DFT results

When LiCsTe [#62] is calculated with GGA-PBEsol (remark: without LO-TO splitting), the highest optical phonon frequency at Γ is 373 cm⁻¹.
When Pt7Zn [Fm-3m] is calculated with HSE (remark: without LO-TO splitting), the highest optical phonon frequency at Γ is 207 cm⁻¹.
We ran GGA-PBEsol on HfScN2 [#194] (remark: without LO-TO splitting) and found that its highest optical phonon frequency at Γ is 622 cm⁻¹.
When SrRbH2F [#123] is calculated with HSE (remark: without LO-TO splitting), the highest optical phonon frequency at Γ is 1080 cm⁻¹.
We ran MACE-MPA-0+D3(BJ) (machine-learned potential) on Mg2AsPS6 [#146] (remark: without LO-TO splitting) and found that its highest optical phonon frequency at Γ is 547 cm⁻¹.
We ran r²SCAN on CsTlIn2I4 [P2/m] (remark: without LO-TO splitting) and found that its highest optical phonon frequency at Γ is 77 cm⁻¹.
When cobalt monoboride [#62] (ε_biax = +3% in the (010) plane, all other strains zero) is calculated with MACE-MPA-0 (machine-learned potential) (remark: without LO-TO splitting), the highest optical phonon frequency at Γ is 631 cm⁻¹.
We ran GGA-PBEsol on MoCa2O5 [#5] (under 6 GPa pressure) (remark: without LO-TO splitting) and found that its highest optical phonon frequency at Γ is 813 cm⁻¹.
When rubidium hexafluoroiridate(V) [#166] is calculated with SevenNet-0 (machine-learned potential) (remark: without LO-TO splitting), the highest optical phonon frequency at Γ is 598 cm⁻¹.
We ran GGA-PBEsol on CaAg2 [Imma] (+3% biaxial strain in the (010) plane) (remark: without LO-TO splitting) and found that its highest optical phonon frequency at Γ is 202 cm⁻¹.
We ran SevenNet-l3i5 (machine-learned potential) on ZrHf2CN2 [#156] (remark: without LO-TO splitting) and found that its highest optical phonon frequency at Γ is 544 cm⁻¹.
We ran GGA-PBEsol on TiSnSiGeO7 [#1] (remark: without LO-TO splitting) and found that its highest optical phonon frequency at Γ is 907 cm⁻¹.
When CrNi5 [Cmmm] is calculated with r²SCAN (remark: without LO-TO splitting), the highest optical phonon frequency at Γ is 293 cm⁻¹.
When tantala [#65] (under +4.5% shear between [001] and [100]) is calculated with r²SCAN+D3(BJ) (remark: without LO-TO splitting), the highest optical phonon frequency at Γ is 866 cm⁻¹.
We ran SevenNet-l3i5 (machine-learned potential) on V3B4 [#71] (remark: without LO-TO splitting) and found that its highest optical phonon frequency at Γ is 901 cm⁻¹.
When AgKSe [#129] (under +3.6% shear between [001] and [110]) is calculated with GGA-PBEsol (remark: without LO-TO splitting), the highest optical phonon frequency at Γ is 150 cm⁻¹.
When ordered CdS0.5Te0.5 [#31] (under 0.5 GPa pressure) is calculated with GGA-PBEsol (remark: without LO-TO splitting), the highest optical phonon frequency at Γ is 273 cm⁻¹.
We ran PBE0 on NiCu2SiO4 [#10] ([001] axis strained uniaxially by -1.6%) (remark: without LO-TO splitting) and found that its highest optical phonon frequency at Γ is 822 cm⁻¹.
When ZnLuGaSe2STe [P1] is calculated with GGA-PBEsol (remark: without LO-TO splitting), the highest optical phonon frequency at Γ is 325 cm⁻¹.
We ran GAM on H4SnNI3 [R3] (remark: without LO-TO splitting) and found that its highest optical phonon frequency at Γ is 3469 cm⁻¹.
When L12 MnZn3 [Pm-3m] is calculated with GGA-PBEsol (remark: not the ground state; without LO-TO splitting), the highest optical phonon frequency at Γ is 246 cm⁻¹.
When IrAgS2 [#166] is calculated with optB88-vdW (remark: without LO-TO splitting), the highest optical phonon frequency at Γ is 410 cm⁻¹.
When GeSSe [#164] is calculated with r²SCAN+rVV10 (remark: without LO-TO splitting), the highest optical phonon frequency at Γ is 377 cm⁻¹.
We ran PET-OMAD-S (machine-learned potential) on Zr2Nb2C3 [#160] (remark: without LO-TO splitting) and found that its highest optical phonon frequency at Γ is 641 cm⁻¹.
When Bi2Au2O2SSe [#99] is calculated with rVV10 (remark: without LO-TO splitting), the highest optical phonon frequency at Γ is 396 cm⁻¹.
When Cu5Ag [#123] (under 20 GPa pressure) is calculated with PET-MAD-S 1.6 (machine-learned potential) (remark: without LO-TO splitting), the highest optical phonon frequency at Γ is 305 cm⁻¹.
When ordered Mg0.25Cd0.75S0.75Se0.25 [#156] (+2.4% isotropic strain within the (0001) plane) is calculated with GGA-PBEsol (remark: without LO-TO splitting), the highest optical phonon frequency at Γ is 303 cm⁻¹.
When WZnAl2 [I-4m2] (-2% biaxial strain in the (001) plane) is calculated with GGA-PBEsol (remark: without LO-TO splitting), the highest optical phonon frequency at Γ is 394 cm⁻¹.
We ran r²SCAN on Al2SiTe [I-42d] (+2.25% shear strain between [001] and [100]) (remark: without LO-TO splitting) and found that its highest optical phonon frequency at Γ is 470 cm⁻¹.
We ran GGA-PBEsol on sodium hexafluorotitanate [#189] (remark: without LO-TO splitting) and found that its highest optical phonon frequency at Γ is 502 cm⁻¹.
We ran GGA-PBEsol on Pb2Ru [#140] (under 6 GPa pressure) (remark: without LO-TO splitting) and found that its highest optical phonon frequency at Γ is 207 cm⁻¹.
We ran r²SCAN on SnInNaF6 [#149] (remark: without LO-TO splitting) and found that its highest optical phonon frequency at Γ is 544 cm⁻¹.